PBEsol ΔSCF on r²SCAN geometries predicts that the C_P-Si_In complex in zinc-blende indium(III) phosphide [F-43m] (charge 0, atom: Si with 1 C at 1.87 Å and 3 P at 2.35 Å, part of the defect) (remark: such values missed their lab check; one k-point can split like atoms by about 0.3 eV; the frozen core may make Si's shifts 10 to 20% too large) has a core-level Si 2p binding-energy shift (relative to Si on In's site at charge +1) of -0.38 eV.